{"formula": "ferroelectric orthorhombic HfO2", "case": "V(O)–V(Hf), charge -3, spin 1/2, on the O site with 3 Hf at a mean 2.10 Å, about C1 symmetry, nucleus: Hf with 7 O at 2.04 to 2.27 Å, 3.52 Å from the atom with the most spin", "xc": "PBEsol on HSE06 geometries", "remark": "the electron may be partly the host's own", "spin-up minus spin-down electron count in the atom's Voronoi cell [electrons]": 0.014}
{"formula": "diamond cubic Si", "case": "C(i)–C(i), charge -1, spin 1/2, about Cs symmetry, nucleus: Si with 1 C at 1.79 Å and 3 Si at 2.33 to 2.38 Å, 1.79 Å from the atom with the most spin", "xc": "r²SCAN on HSE06 geometries", "spin-up minus spin-down electron count in the atom's Voronoi cell [electrons]": 0.009}
{"formula": "4H-SiC", "sg": "P63mc, #186", "case": "V(Si)–F(C), 4H polytype, charge +1, spin 1, on the hexagonal site of Si and the quasi-cubic site of C, about Cs symmetry, nucleus: Si with 4 C at 1.83 to 1.91 Å, 1.83 Å from the atom with the most spin, mean of 2 alike, the higher in isotropic coupling's size of 2 such", "xc": "HSE06", "spin-up minus spin-down electron count in the atom's Voronoi cell [electrons]": 0.002, "s contribution to the site's PAW-sphere spin magnetisation [electrons]": -0.003, "net p-electron spin within the atom's projector augmented-wave sphere [electrons]": -0.006, "d-orbital spin population in the atom's PAW sphere [electrons]": 0.007}